[r2SCAN-D4//ωB97X-D3(BJ)] gas-phase dissociative ionization e⁻ + TeMeCl → TeMe⁺ + Cl + 2 e⁻ (remark: not checked against measurements): 0 K thermochemical limit for the reaction = 10.94 eV